## thermal ALD of Mo on Mo(110) using CpMo(CO)3H followed by O3 and then H2, doses: 10 Pa for 2 s then 100 Pa for 10 s then 100 Pa for 10 s, with 5 s purges
a mean-field microkinetic model on RPBE//rev-vdW-DF2 (worse than guessing on published processes) results
remark: this model missed its lab check; the model has no sink for the precursor's carbon, so any that stays limits growth; saturation is unsure, as dense layers rebuild the surface; self-limited growth, with solid Mo4O11 favoured; growth that counts as self-limited may still rise with the dose
net Mo deposition per ALD cycle at 300 °C: 6.3 atoms/nm²

## thermal ALD of Mo3Si on Si-terminated Mo3Si(110) from MoCl4, then Si3H8, doses: 10 Pa for 2 s then 100 Pa for 10 s, with 5 s purges
a mean-field microkinetic model on optB88-vdW//rev-vdW-DF2 (worse than guessing on published processes) results
remark: this model missed its lab check; some by-products' volatility is assumed; self-limited growth, off the film's composition; the amount may depend on the film's assumed reach
net Mo deposition per ALD cycle at 200 °C: 15 atoms/nm²
net Si deposition per ALD cycle at 200 °C: 31 atoms/nm²
net Mo deposition per ALD cycle at 300 °C: 21 atoms/nm²
net Si deposition per ALD cycle at 300 °C: 42 atoms/nm²
net Mo deposition per ALD cycle at 400 °C: 20 atoms/nm²
net Si deposition per ALD cycle at 400 °C: 40 atoms/nm²

## thermal ABC-type ALD of MoSi2 (A = MoI4, B = SiHCl3, C = H2) on Si-terminated tetragonal MoSi2(112), doses: 10 Pa for 2 s then 100 Pa for 10 s then 100 Pa for 10 s, with 5 s purges
a mean-field microkinetic model on RPBE//rev-vdW-DF2 (worse than guessing on published processes) results
remark: this model missed its lab check; growth from the precursor alone may be false; no growth of MoSi2; that may be false, as this functional puts deposition too far uphill
net Mo deposition per ALD cycle at 100 °C: 0.00 atoms/nm²
net Si deposition per ALD cycle at 100 °C: 0.00 atoms/nm²
net Mo deposition per ALD cycle at 200 °C: 0.00 atoms/nm²
net Si deposition per ALD cycle at 200 °C: 0.00 atoms/nm²